Calculated properties

r2SCAN meta-GGA run on Ag3Cr2O8 (space group P21/c) finished: largest atomic moment = 0.36 μB, magnetisation = 0.00 T, lead of parallel spins over the best other order = -9 meV per magnetic atom
r2SCAN meta-GGA run on Cr₃Si₅B (space group C2) (remark: the magnetic order is undecided) finished: largest atomic moment = 0.49 μB, magnetisation = 0.12 T, size of the spin polarisation at Fermi level = 82 %, lead of parallel spins over the best other order = 0.0 meV per magnetic atom
r2SCAN meta-GGA run on V₂Te (space group Pmmn) finished: largest atomic moment = 2.35 μB, magnetisation = 0.00 T, size of the spin polarisation at Fermi level = 0.00 %
r2SCAN meta-GGA run on Mn₃Fe₉Co (space group P1) finished: largest atomic moment = 3.26 μB, magnetisation = 2.13 T, size of the spin polarisation at Fermi level = 28 %
r2SCAN meta-GGA run on AlTi6O3 (space group P-3m1) (remark: the magnetic order is undecided) finished: largest atomic moment = 0.34 μB, magnetisation = 0.00 T, size of the spin polarisation at Fermi level = 0.00 %, lead of parallel spins over the best other order = -3 meV per magnetic atom
r²SCAN+U run on LiNi₁₂IrO₁₄ (space group R3̄) finished: largest atomic moment = 1.66 μB, magnetisation = 0.00 T, lead of parallel spins over the best other order = -85 meV per magnetic atom
r²SCAN+D4 run on YZnC₆ (space group P6/mmm) (remark: the magnetic order is undecided) finished: largest atomic moment = 0.05 μB, magnetisation = 0.04 T, size of the spin polarisation at Fermi level = 2 %
r2SCAN meta-GGA run on Li17Mg18Ni4 (space group I4/mmm) (remark: the magnetic order is undecided) finished: largest atomic moment = 0.38 μB, magnetisation = 0.00 T, size of the spin polarisation at Fermi level = 0.00 %
r2SCAN meta-GGA run on ScRu₄Ga₄ (space group I4mm) (remark: the magnetic order is undecided) finished: largest atomic moment = 0.25 μB, magnetisation = 0.05 T, size of the spin polarisation at Fermi level = 36 %, lead of parallel spins over the best other order = 0.0 meV per magnetic atom
r²SCAN+rVV10 run on Ag8In7CmTe12Se4 (space group P1) (remark: the magnetic order is undecided) finished: largest atomic moment = 6.74 μB, magnetisation = 0.08 T, lead of parallel spins over the best other order = 0.0 meV per magnetic atom
r2SCAN meta-GGA run on Cu4S3 (space group P21212) (remark: the magnetic order is undecided) finished: largest atomic moment = 0.11 μB, magnetisation = 0.02 T, size of the spin polarisation at Fermi level = 4 %, lead of parallel spins over the best other order = 1 meV per magnetic atom
r2SCAN meta-GGA run on MnFeCo (space group P2₁/m) finished: largest atomic moment = 3.47 μB, magnetisation = 2.57 T, size of the spin polarisation at Fermi level = 36 %, lead of parallel spins over the best other order = 14 meV per magnetic atom
r2SCAN meta-GGA run on CoNiZn (space group P3̄m1) (remark: the magnetic order is undecided) finished: largest atomic moment = 1.98 μB, magnetisation = 0.00 T, size of the spin polarisation at Fermi level = 0.00 %, lead of parallel spins over the best other order = -1 meV per magnetic atom
r2SCAN meta-GGA run on Mn9Pt2B8 (space group Immm) finished: largest atomic moment = 3.94 μB, magnetisation = 0.42 T, size of the spin polarisation at Fermi level = 10 %, lead of parallel spins over the best other order = -25 meV per magnetic atom
r2SCAN meta-GGA run on Mn₂RhTe₂ (space group P4̄m2) (remark: the magnetic order is undecided) finished: largest atomic moment = 4.25 μB, magnetisation = 0.96 T, size of the spin polarisation at Fermi level = 74 %, lead of parallel spins over the best other order = 1.8 meV per magnetic atom
DFT (PBEsol) run on Ru₂VGe (space group Fm3̄m) finished: largest atomic moment = 0.85 μB, magnetisation = 0.00 T, size of the spin polarisation at Fermi level = 0.00 %, lead of parallel spins over the best other order = -6 meV per magnetic atom